First-principles data

formula	symmetry	method	remark	result
Ba3Ag2Sn2	C2/m	r²SCAN	metallic, and in good metals electrons carry most of the heat	bulk over shear modulus 2.19; longitudinal sound speed 2.94 km/s; transverse sound speed 1.57 km/s; mean sound speed 1.75 km/s; Debye temperature 158 K; minimum lattice thermal conductivity 0.31 W/(m K)
Li2Sr3In	P-3m1	r²SCAN	-	nearest neighbours (Li–Sr) 3.48 Å; nearest neighbours (Sr–In) 3.51 Å